Calculated properties

DFT-r2SCAN run on Rh5Nb (space group Cmmm) finished: E_form = -0.38 eV per atom
r2SCAN+D3(BJ) run on C2H3HgClN (space group P2_1/m) finished: E_form = 0.01 eV per atom
MACE-MPA-0 (machine-learned potential) run on W3Mo2Ta (space group P4/mmm) finished: E_form = -0.07 eV per atom
HSE06+D3(BJ) run on Pd2SiGeS8 (space group P-1) finished: E_form = -0.51 eV per atom
r2SCAN+SOC run on AlInSc2N4 (space group Cmmm) (remark: doubtful: it includes the strain energy of another functional's geometry) finished: E_form = -1.32 eV per atom
PET-MAD-S 1.6 (machine-learned potential) run on Cd7S4Te2Se (space group Imm2) finished: E_form = -0.73 eV per atom
DFT (LDA) run on Al3BSb2As2 (space group Amm2) finished: E_form = -0.03 eV per atom
r2SCAN+D3(BJ) run on BaRhO6I (space group P312) finished: E_form = -1.35 eV per atom
SCAN run on AlAuYLi (space group F-43m) finished: E_form = -0.82 eV per atom
DFT (LDA) run on Mg2YSbO6 (space group R-3) (remark: doubtful: it includes the strain energy of another functional's geometry) finished: E_form = -2.90 eV per atom
MS0 run on Pb2Mg2Se3Te (space group Cm) (remark: doubtful: it includes the strain energy of another functional's geometry) finished: E_form = -0.78 eV per atom
DFT-PBEsol run on Sn2NbTa2 (space group P4/mbm) finished: E_form = 0.17 eV per atom